First-principles data

Compound, Symmetry, Functional, Magnetic moment [μB/atom]
Al5C6Y3, "P3m1, #156", r2SCAN+D3, 0.00
S6SnSrZr2, "Pmc2_1, #26", DFT-r2SCAN, 0.00